Calculations on In substituting for Al at the (211) twin boundary in θ-CuAl2 (substituting for Al 1.5 Å from the boundary plane, one solute atom per 0.74 nm²) with r²SCAN (remark: not checked against measurements) yield a segregation energy from substitutional solution in the CuAl2 bulk (negative when the solute is bound) of -0.05 eV.